Hf5Ta3V4 [I4mm] by optB88-vdW (remark: doubtful: it includes the strain energy of another functional's geometry) → mixing energy relative to Ta2V and Hf2V in the P4/nmm structure 27.18 meV per atom